Computed values

When AsRhTi in #216 is calculated with r2SCAN, the hole mass (harmonic mean over directions) is 0.543 m_e. We ran PBEsol on Pt substituting for Pd (8-fold site) in CoPd3Se6 in R-3 (1 in 12) and found that its density of states within about 0.4 eV of the Fermi level is 0.563 states/eV per atom. We ran HSEsol on substitutional Hf on the Ti site in Al8PdTi2 in #123 (1 out of 8) and found that its density of states within about 0.4 eV of the Fermi level is 0.360 states/eV per atom. When substitutional Ba on the Sr site (site 1 of 2) in CrN3Sr2 in #2 (1 out of 12) is calculated with PBEsol (remark: doubtful), the calculated widest gap near the Fermi level is 0.850 eV. We ran HSE06 on Cu4C4N4SeS3 in R3m and found that its density is 2.984 g/cm³, its mean distance to the nearest neighbour is 1.486 Å, its lattice constant a is 7.891 Å, its lattice constant c is 16.51 Å, its mean distance from S to its nearest neighbour is 1.665 Å and its mean distance from Se to its nearest neighbour is 1.816 Å. We ran r2SCAN+SOC on Y substituting for Ti in TiCoSi in P31m (1 in 9) and found that its density of states within about 0.4 eV of the Fermi level is 0.632 states/eV per atom. When IrTi3 in #225 is calculated with r2SCAN, the density of states within about 0.4 eV of the Fermi level is 1.402 states/eV per atom. We ran HSE06 on substitutional Tl on the Zn site in AlGaS4Zn in #82 (1 out of 5) and found that its lattice constant a is 5.434 Å, its lattice constant c is 10.40 Å, its mean distance from the doped site to its 4 nearest neighbours is 2.715 Å and its change in volume per atom is 3.544 %. We ran r2SCAN+D4 on AgAl3 in P4/nmm and found that its density of states within about 0.2 eV of the Fermi level is 0.330 states/eV per atom. We ran r2SCAN0 on substitutional As on the N site (site 1 of 4) in Ga2In5N7 in #119 (with 7.14% arsenic) and found that its calculated widest gap near the Fermi level is 1.022 eV and its calculated gap between filled and empty levels is 1.022 eV. When the (001) surface of MgY6Ru5 in Immm (21.6 Å film) is calculated with rev-vdW-DF2, the work function is 3.68 eV. When AgPdZn2 in #123 is calculated with r2SCAN, the density of states within about 0.2 eV of the Fermi level is 0.326 states/eV per atom and the mean Fermi velocity is 9.370 10⁵ m/s. When the (100) surface of NiAuSn3 in P21/c (13.1 Å film) is calculated with PBEsol, the work function is 4.49 eV. We ran r2SCAN on the (10-10) Ag7Pd2 surface in #162 (t_film = 4.3 Å) and found that its surface energy is 1.26 J/m2. When substitutional F on the S site in NbS (niobium monosulfide) in #164 (1 out of 18) is calculated with PBEsol, the density of states within about 0.4 eV of the Fermi level is 0.595 states/eV per atom. We ran HSE06 on CdPb3S6Sn2 in #2 and found that its calculated widest gap near the Fermi level is 0.678 eV and its calculated gap between filled and empty levels is 0.678 eV. When Zr4Ta3Nb4VN4 in I4mm is calculated with r2SCAN, the density is 9.510 g/cm³, the mean distance to the nearest neighbour is 2.312 Å, the lattice constant a is 4.666 Å, the lattice constant c is 22.23 Å, the mean distance from Ta to its nearest neighbour is 2.331 Å and the mean distance from V to its nearest neighbour is 2.788 Å. We ran SCAN+rVV10 on Si substituting for Bi in Na2InBiI6 in R3 (1 in 4) and found that its calculated widest gap near the Fermi level is 1.021 eV and its calculated gap between filled and empty levels is 0.000 eV. We ran r2SCAN on the (110) Ga2Ir3Zn surface in #123 (t_film = 4.3 Å) and found that its surface energy is 1.99 J/m2. We ran PET-OMat-S (machine-learned potential) on Al5As2GaP4 in #156 and found that its formation energy is -0.54 eV/atom. When the (001) Al7NiTi4 surface in #71 (t_film = 18.0 Å) is calculated with HSE06, the calculated band gap is 0.00 eV. When As2Ba4Se in #227 is calculated with HSE06, the density is 4.047 g/cm³, the mean distance to the nearest neighbour is 3.247 Å, the lattice constant a is 13.67 Å and the mean distance from Se to its 4 nearest neighbours is 3.240 Å. We ran r2SCAN+D3(BJ)-ATM on a neutral vacancy on the S sublattice (site 1 of 2) in S4Se3SiY8 in #166 (periodic cell with 32 atoms) and found that its density of states within about 0.4 eV of the Fermi level is 0.377 states/eV per atom. When Hf3N4V in #221 is calculated with SevenNet-l3i5 (machine-learned potential) (remark: not the ground state), the bulk modulus is 285 GPa.